reaction Mo((CH3)3CN)2(N(CH3)2)2* + H* → Mo((CH3)3CN)2(N(CH3)2)* + HN(CH3)2* on Si-terminated tetragonal MoSi2(112) | rev-vdW-DF2 (remark: this method missed its lab check; the barrier may be far too high, as the path may not begin at the reactant's lowest pose) | activation barrier from the separately adsorbed reactants: 1.59 eV
orthorhombic Pca2₁ HfO2, -3% biaxial strain relative to the polar phase's (011) plane, lowest-energy orientation for this phase | r2SCAN+rVV10 (remark: not checked against measurements) | energy relative to the polar Pca21 film: 0.0 meV per formula unit
interstitial H near the interface of SiO2 on Si(111), 5.3 Å into the amorphous SiO2 from interface 2, bonded to 1 O at charge +1, bonded to 1 Si at charge -1 | TASK (remark: one site in one model; a metastable level in HSE06; the same calculation in HSE06 missed its lab check) | transition level above valence band of Si (0/-1): 0.10 eV
copper(I) oxide (Cu2O) [Pn-3m], As substituting for O | r2SCAN with HSE06 band edges (remark: this method missed its lab check on levels) | zero phonon line (hole capture at charge -1): 1.29 eV | relaxation energy (hole capture at charge -1): 0.20 eV | mean phonon energy (hole capture at charge -1): 20 meV | classical barrier to nonradiative capture (hole capture at charge -1): 1.47 eV | emission width at 300 K (hole capture at charge -1): 0.25 eV
SiO2(101) surface (α-cristobalite) bearing 4.9 OH/nm² as single silanols, reaction O-H* + ZrCp(NMe2)3 → O-Zr(C5H5)(NMe2)2* + HNMe2 (first ligand exchange), 1.63 nm² simulation cell | r2SCAN+rVV10 (remark: not checked against measurements) | adsorption energy before reaction (negative if bound): -1.15 eV | reaction energy (from the separated reactants to the separated products): -1.53 eV | reaction energy (from the separated reactants to the separated products, at the best site found): -1.83 eV | reaction energy (from the separated reactants to the adsorbed products, before desorption): -1.50 eV | desorption energy of the gaseous product: -0.03 eV
bare Cu(111), reaction CoCp2 → C10H9Co* + H* (by C-H scission; CoCp2 = bis(cyclopentadienyl)cobalt), 0.88 nm² cell, gas at 10 Pa | transition-state theory on r2SCAN+rVV10 (remark: this method missed its lab check on sticking probabilities; assumes that the H is carried off) | log10 of the net rate per site in s⁻¹, ignoring competing reactions (150 °C): 0.8 | log10 of the net rate per site in s⁻¹, ignoring competing reactions (250 °C): 0.5 | log10 of the net rate per site in s⁻¹, ignoring competing reactions (350 °C): 0.2 | log10 of the net rate per site in s⁻¹, ignoring competing reactions (450 °C): 0.1
amorphous Si3N4 with 4.3 NH2 and 4.3 NH per nm², reaction N-H* + Hf(MeCp)2Me(OMe) → N-Hf(MeCp)2(OMe)* + CH4 (Hf(MeCp)2Me(OMe) = methoxo(methyl)bis(methylcyclopentadienyl)hafnium) at a full inhibitor layer of acetylacetone (enol) (bound by Hacac + NH2* → C5H7O2* + NH3; 3.4 per nm²), less one molecule per cell,, 1.16 nm² cell, gas at 10 Pa | transition-state theory on r2SCAN+rVV10 (remark: not checked against measurements; an unconfirmed saddle; its edge-sharing tetrahedra may be unusually reactive; one patch of a glass that a learned potential made; the slab has a lower form; with estimated vibrations) | Arrhenius activation energy of the reaction from the adsorbed state (250 °C): 2.21 eV | log10 of the prefactor of the reaction from the adsorbed state in s⁻¹ (250 °C): 10.2 | log10 of the rate constant of the reaction from the adsorbed state in s⁻¹ (250 °C): -11.1 | log10 of the reverse rate constant in s⁻¹ (250 °C): 2.1 | log10 of the reaction probability per collision (250 °C): -22.1
CoCp(CO)2 adsorbed on fluorinated α-Al2O3(0001), with 15.3 bridging F per nm², coverage 0.73 × 10¹⁴ cm⁻², molecular state | HSE06-D3//r2SCAN+rVV10 (remark: not checked against measurements) | adsorption energy (negative if bound): -0.56 eV